r²SCAN+rVV10 run on GdErH2I4 (space group P-6m2) finished: net magnetic moment excluding Er 4f moments = 0.00 μB per formula unit
r²SCAN+rVV10 run on GdErCl6 (space group C2) finished: net magnetic moment excluding Er 4f moments = 7 μB per formula unit, magnetization excluding the Er 4f moments = 0.34 T
r²SCAN run on CeEr2YN4 (space group P2/m) finished: net magnetic moment excluding Er 4f moments = 0.00 μB per formula unit
r²SCAN run on GdErO2Se (space group P3m1) finished: net magnetic moment excluding Er 4f moments = 0.00 μB per formula unit
r²SCAN+rVV10 run on Rb2CeErSe4 (space group P2/m) finished: net magnetic moment excluding Er 4f moments = 0.00 μB per formula unit